Q: What does DFT-r2SCAN give for the (010) face of orthorhombic Sn2Se3 (tin selenide) (Pnma, no. 62) (d_slab = 4.0 Å)?
A: The EA is 3.68 eV.

Q: What does HISS give for Si replacing C in a sheet of LiCN4H2O (1 in every 4 substituted)?
A: The computed max. energy gap near E_F is 4.773 eV and the computed energy gap between occupied and unoccupied states is 4.773 eV.